Crystal; Case; Functional; Remark; Result
α-cristobalite SiO2(101) with 4.9 single silanols per nm²; reaction O-H* + HfI4 → O-HfI3* + HI (first ligand exchange), 1.63 nm² cell; rev-vdW-DF2//r²SCAN+rVV10; not checked against measurements; "adsorption energy before reaction (negative if bound) -0.86 eV; reaction energy (from the separated reactants to the separated products) -0.32 eV; reaction energy (from the separated reactants to the separated products, at the best site found) -0.62 eV; reaction energy (from the separated reactants to the adsorbed products, before desorption) -0.72 eV; desorption energy of the gaseous product 0.39 eV"
Si(111):H with one H per top Si; etch step (*Si)GeBr3 + H(g) → *Si• + GeHBr3(g) (H• breaking the last Ge-Si back bond, from the Ge side), 1.15 nm^2 surface supercell; HSE06-D3(BJ)//r²SCAN+rVV10 with a CCSD(T) cluster correction; not checked against measurements; "adsorption energy before reaction (negative if bound) 0.00 eV; reaction energy (from the separated reactants to the separated products) -0.30 eV"